{"compound": "La2Au2Al3", "space_group": "No. 12", "method": "r2SCAN meta-GGA", "hyperbolic window width [eV]": 0.00, "absorptive part ε2 of the interband dielectric function averaged from 800 to 2500 nm": 44}
{"compound": "SrAgIn11", "space_group": "No. 12", "method": "r2SCAN meta-GGA", "hyperbolic window width [eV]": 0.00, "absorptive part ε2 of the interband dielectric function averaged from 800 to 2500 nm": 94}
{"compound": "Ni8GaB2", "space_group": "No. 12", "method": "r2SCAN meta-GGA", "hyperbolic window width [eV]": 0.00, "absorptive part ε2 of the interband dielectric function averaged from 800 to 2500 nm": 52}
{"compound": "V12Rh3Ga", "space_group": "Pmmm", "method": "r2SCAN meta-GGA", "hyperbolic window width [eV]": 0.00, "absorptive part ε2 of the interband dielectric function averaged from 800 to 2500 nm": 75}
{"compound": "Au3GaAl", "space_group": "No. 59", "method": "r2SCAN meta-GGA", "hyperbolic window width [eV]": 0.00, "absorptive part ε2 of the interband dielectric function averaged from 800 to 2500 nm": 42}
{"compound": "Rb4Hg2O", "space_group": "C2/m", "method": "r2SCAN meta-GGA", "hyperbolic window width [eV]": 0.54, "absorptive part ε2 of the interband dielectric function averaged from 800 to 2500 nm": 7.9}
{"compound": "NbNi9Ge2", "space_group": "No. 123", "method": "r2SCAN meta-GGA", "hyperbolic window width [eV]": 0.00, "absorptive part ε2 of the interband dielectric function averaged from 800 to 2500 nm": 56}
{"compound": "ordered Ba0.5Ca0.5Sn3", "space_group": "No. 187", "method": "r2SCAN meta-GGA", "hyperbolic window width [eV]": 0.00, "absorptive part ε2 of the interband dielectric function averaged from 800 to 2500 nm": 34}
{"compound": "Ba3Pd2Ag", "space_group": "No. 167", "method": "r2SCAN meta-GGA", "hyperbolic window width [eV]": 0.00, "absorptive part ε2 of the interband dielectric function averaged from 800 to 2500 nm": 17}
{"compound": "Mg5Pd6Cu", "space_group": "No. 71", "method": "r2SCAN meta-GGA", "hyperbolic window width [eV]": 0.00, "absorptive part ε2 of the interband dielectric function averaged from 800 to 2500 nm": 21}
{"compound": "Ca2MgPt3Si4", "space_group": "No. 115", "method": "r2SCAN meta-GGA", "hyperbolic window width [eV]": 0.00, "absorptive part ε2 of the interband dielectric function averaged from 800 to 2500 nm": 29}
{"compound": "ZnGa4", "space_group": "No. 123", "method": "r2SCAN meta-GGA", "hyperbolic window width [eV]": 0.00, "absorptive part ε2 of the interband dielectric function averaged from 800 to 2500 nm": 65}
{"compound": "Pt9Ag3B5", "space_group": "No. 189", "method": "r2SCAN meta-GGA", "hyperbolic window width [eV]": 0.00, "absorptive part ε2 of the interband dielectric function averaged from 800 to 2500 nm": 41}
{"compound": "WPd2Au", "space_group": "R-3m", "method": "r2SCAN meta-GGA", "hyperbolic window width [eV]": 0.00, "absorptive part ε2 of the interband dielectric function averaged from 800 to 2500 nm": 41}
{"compound": "SrCa2Cu6", "space_group": "No. 191", "method": "r2SCAN meta-GGA", "hyperbolic window width [eV]": 0.00, "absorptive part ε2 of the interband dielectric function averaged from 800 to 2500 nm": 17}
{"compound": "YRh2Cu3", "space_group": "No. 191", "method": "r2SCAN meta-GGA", "hyperbolic window width [eV]": 0.00, "absorptive part ε2 of the interband dielectric function averaged from 800 to 2500 nm": 42}